Calculated properties

Compound & Space group & System & Method & Remark & Result \\
\hline
HfV2MoN4 & P2/m, #10 & -2.4% biaxial strain in the (001) plane & PBE & - & a-axis length 4.843 Å; lattice parameter b 2.817 Å; lattice parameter c 5.621 Å; density ρ 9.361 g/cm3; mean nearest-neighbor separation 2.119 Å; shortest V–neighbor distance in the first coordination shell 2.109 Å \\
LiSbSe2 & Cm, #8 & +1.5% biaxial strain in the (001) plane & WC & doubtful: the gap is so narrow that the bands may be crossed or inverted & computed energy band gap 0.10 eV \\